## YMn6Sn3SiGe2 (space group P-6m2)
DFT (PBE) results
enthalpy of formation: -0.24 eV per atom

## TlScCs2Cl6 (space group Fm-3m, No. 225)
DFT (LDA) results
enthalpy of formation: -2.13 eV per atom

## Y2ScInN4 (space group R-3m)
PET-OMAD-S (machine-learned potential) results
enthalpy of formation: -1.40 eV per atom

## ZrGeO4 (space group I41/a)
LAK results
remark: doubtful: it includes the strain energy of another functional's geometry
enthalpy of formation: -2.86 eV per atom

## ZrHf2S6 (space group C2/m, No. 12), nanosheet, layer count 1
DFT (PBE) results
remark: doubtful: it includes the strain energy of another functional's geometry
enthalpy of formation: -1.63 eV per atom

## TiHf3C2N2 (space group P4mm, No. 99)
PET-OMAD-S (machine-learned potential) results
enthalpy of formation: -1.48 eV per atom

## MoW3Si8 (space group Immm, No. 71)
DFT (PBEsol) results
remark: doubtful: it includes the strain energy of another functional's geometry
enthalpy of formation: -0.48 eV per atom

## InAgCs2ClF5 (space group I4mm, No. 107)
DFT (r2SCAN) results
enthalpy of formation: -2.45 eV per atom

## GaBAl6N8 (space group F-43m, No. 216)
PBE+D3(BJ) results
remark: doubtful: it includes the strain energy of another functional's geometry
enthalpy of formation: -1.20 eV per atom

## Mn2CuAuIn8 (space group P422)
DFT (PBE) results
remark: not the ground state
enthalpy of formation: 0.02 eV per atom

## PbSiGeC (space group I212121)
DFT (PBEsol) results
enthalpy of formation: 0.58 eV per atom

## Sn2GeTe5Se, nanosheet
PET-MAD-S 1.6 (machine-learned potential) results
enthalpy of formation: -0.04 eV per atom